Ga7Pd12Sr2 (P-6, hexagonal); r²SCAN; heat of formation -0.70 eV atom⁻¹
Sc2BaF8 (C2, monoclinic); r2SCAN+rVV10; heat of formation -4.28 eV atom⁻¹
GaAg6Mg3 (P4mm, tetragonal); r²SCAN; heat of formation -0.11 eV atom⁻¹
RhCuAl2 (Cmme); r²SCAN; heat of formation -0.75 eV atom⁻¹
Al2Fe3Ge (P63/mmc, hexagonal); r²SCAN; heat of formation -0.14 eV atom⁻¹
Hf6Zr30C36O (Pm), no spin; r²SCAN; heat of formation -1.01 eV atom⁻¹
V3B2 (P4/mbm, tetragonal), spin-unpolarized; r²SCAN; heat of formation -0.80 eV atom⁻¹; vs expt.: V3B2 (P4/mbm): formation enthalpy = -303.76 kJ/mol (298 K)
2H-copper(I) gallium oxide; r²SCAN; heat of formation -1.51 eV atom⁻¹
SnCu2Te3 (Imm2, orthorhombic); r²SCAN; heat of formation -0.17 eV atom⁻¹; vs expt.: SnCu2Te3 (phase not stated): formation enthalpy = -118.7 kJ/mol (298 K, EMF)
InNaS2 (R-3m, rhombohedral); r²SCAN; heat of formation -1.11 eV atom⁻¹
Sc3CO2 (Immm, orthorhombic); r2SCAN+rVV10; heat of formation -2.61 eV atom⁻¹
HfSc4N4 (Cm, monoclinic); r²SCAN; heat of formation -1.92 eV atom⁻¹
MgMnB2O5 (P-1); HSE06; heat of formation -2.52 eV atom⁻¹
Hf4SiN2H (Cmcm); r²SCAN; heat of formation -1.23 eV atom⁻¹
Ga2SrTe4 (Cccm, orthorhombic); r²SCAN; heat of formation -0.89 eV atom⁻¹
GaAg2TlSe4 (I-4, tetragonal); r²SCAN; heat of formation -0.40 eV atom⁻¹